## rhombohedral CaScIn4O8 in R3m, no. 160
r2SCAN meta-GGA results
remark: metallic, and in good metals electrons carry most of the heat
Pugh ratio (K/G): 3.32
longitudinal sound velocity v_L: 5.87 km s⁻¹
transverse speed of sound: 2.72 km s⁻¹
average elastic wave velocity v_m: 3.06 km s⁻¹
Debye temperature: 378 K
lower limit of lattice thermal conductivity: 1.1 W/(m·K)

## Ca6CuAu3 in P21/m
r2SCAN meta-GGA results
principal EFG component V_zz at the Cu site: -2.01 ×10²¹ V/m²
Cu-site field-gradient asymmetry parameter: 0.81
magnitude of e²qQ/h at the Cu site: 10.7 MHz
maximum copper nuclear quadrupole resonance (NQR) frequency: 5.91 MHz

## orthorhombic Rb2AgVS4 in Fddd, no. 70
r²SCAN+rVV10 results
Rb 4p orbital occupancy per atom: 6.0
DOS-weighted average of E − E_VBM over occupied Rb 4p states: -10.36 eV
Ag 4d orbital occupancy per atom: 9.7
DOS-weighted average of E − E_VBM over occupied Ag 4d states: -3.70 eV
V 3d orbital occupancy per atom: 3.8
DOS-weighted average of E − E_VBM over occupied V 3d states: -2.58 eV

## tetragonal In3Bi in P4/mmm, no. 123
r²SCAN+rVV10 results
bare conduction-electron plasma energy E_p: 8.05 eV
minimum principal-axis bare plasma energy ħω_p,min: 7.98 eV
lowest bulk plasmon energy: 11.11 eV
plasmonic quality factor −ε_1/ε_2 at 633 nm: 1.5
solar absorptance α_s (opaque): 16 %
T_vis of a 10 nm film: 15 %

## cubic Ba2YPdO6 in Fm-3m, no. 225
r2SCAN meta-GGA results
partial DOS of Ba 5d states at E_F per eV and Ba atom: 0.090
partial DOS of Y 4d states at E_F per eV and Y atom: 0.033
partial DOS of Pd 4d states at E_F per eV and Pd atom: 1.42
partial DOS of O 2p states at E_F per eV and O atom: 0.60

## cubic LaPt4Sn12 in Im-3, no. 204
r2SCAN meta-GGA results
formation energy per atom: -0.45 eV per atom

## Ca2MnN3 in C2/c
r2SCAN meta-GGA results
m_h* (∥ a): 1.1 m0
effective hole mass along the ab-plane normal: 5.6 m0
m_h* along b: 8.6 m0

## rhombohedral Pt3Cd2Ga in R-3m, no. 166
r2SCAN meta-GGA results
mean atomic volume: 17.1 Å^3/atom

## tetragonal ScRhCuSi2 in I-4m2, no. 119
r2SCAN meta-GGA results
bare conduction-electron plasma energy E_p: 4.87 eV
minimum principal-axis bare plasma energy ħω_p,min: 4.18 eV
lowest bulk plasmon energy: 17.40 eV
plasmonic quality factor −ε_1/ε_2 at 633 nm: 0.01
solar absorptance α_s (opaque): 41 %
T_vis of a 10 nm film: 33 %

## monoclinic Na3ThPu2Se6 in C2/m, no. 12
r²SCAN+rVV10 results
magnitude of the spin contribution to the plutonium magnetic moment in the presence of SOC: 4.90 μ_B
total spin moment M_spin with spin–orbit coupling (SOC): 10.69 μB per formula unit

## NaAgNpSe3 in Cmcm
HSE06 hybrid DFT results
theoretical band-gap energy: 1.72 eV

## YAl6Si18O2N30 in P1
r2SCAN meta-GGA results
energy separation to the next valence band of the same spin: 0.02 eV

## orthorhombic Mg3Pt3Zn2 in Immm, no. 71
r2SCAN meta-GGA results
single-crystal elastic constant C44: 74.5 GPa
single-crystal elastic constant C55: 83.2 GPa
single-crystal elastic constant C66: 80.3 GPa

## C22H27Cl2NPb in C2
r²SCAN+rVV10 results
formation energy per atom: -0.07 eV per atom

## rhombohedral Ba4SrTe5 in R-3m, no. 166
r²SCAN+rVV10 results
electron effective mass: 0.39 m0

## orthorhombic YbAl2Se4 in Cccm, no. 66
r2SCAN meta-GGA results
first-neighbor distance r(Al–Se): 2.39 Å
first-neighbor distance r(Yb–Se): 3.13 Å

## orthorhombic ScPdAl3 in Pnma, no. 62
r2SCAN meta-GGA results
worst-axis ρ_0λ: 40.3 ×10⁻¹⁶ Ω m²

## trigonal Ba7Nb4MoO20 in P3m1, no. 156
r2SCAN meta-GGA results
O 2p orbital occupancy per atom: 5.0
DOS-weighted average of E − E_VBM over occupied O 2p states: -2.16 eV

## ZrNiGe in Pnma
r2SCAN meta-GGA results
first-neighbor distance r(Ni–Ge): 2.40 Å
first-neighbor distance r(Zr–Ge): 2.75 Å

## rhombohedral BaRu3O12 in R3c, no. 161
HSE06 hybrid DFT results
highest Ru on-site moment magnitude within atom-centered spheres: 0.26 μ_B

## cubic CrMn2Co in Fm-3m, no. 225
r2SCAN meta-GGA results
interband imaginary permittivity ε″ at 0.5 eV: 25
interband imaginary permittivity ε″ at 0.75 eV: 14
interband imaginary permittivity ε″ at 1 eV: 11
interband imaginary permittivity ε″ at 1.25 eV: 9.3
interband imaginary permittivity ε″ at 1.5 eV: 14
interband imaginary permittivity ε″ at 2 eV: 28

## Zr6NiAl2 in P-62m
r2SCAN meta-GGA results
abs. cross section per particle volume (small sphere in water, 400–700 nm): 15 μm²/μm³
abs. cross section per particle volume (small sphere in water, 700–1350 nm): 5.3 μm²/μm³

## triclinic C10H8Cl2F4Hg2O2 in P-1, no. 2
r²SCAN+rVV10 results
energy above the ground-state hull: 314 meV atom⁻¹
cohesion energy: 4.42 eV per atom
ρ_calc: 3.44 g/cm3
formation enthalpy with spin-orbit coupling: -0.522 eV per atom

## hexagonal Sr2Mg2GeSi in P-6m2, no. 187
r²SCAN shifted to the HSE06 gap results
theoretical absorption onset energy minus bandgap: 0.45 eV
direct absorption onset at α = 10 μm⁻¹: 1.45 eV
direct optical absorption coefficient α at λ = 589 nm: 74 per μm
ideal solar cell efficiency for a 0.5 μm thick absorber with direct absorption only: 3.6 %